Computed values

BaCa3Ge2 [Pmc21] by DFT (PBEsol) -> calculated energy gap 0.17 eV
InPd₆Mn [P4/mmm], neutral V_Mn defect, 32-atom cell by r2SCAN+rVV10 -> N(E) within ~0.4 eV of E_F 0.803 states/eV per atom, degree of spin polarisation around E_F -8.85 %, total magnetization of the cell 15.31 μB, largest on-site spin moment 4.217 μB
Ga₄Pd₄Y₃ [Immm] by PET-MAD-S 1.6 (machine-learned potential) -> atomic volume 18.8 Å3/atom
WSTe [R3m], isolated sheet, 2 layers by rVV10 (remark: doubtful) -> effective mass of electrons 0.47 m0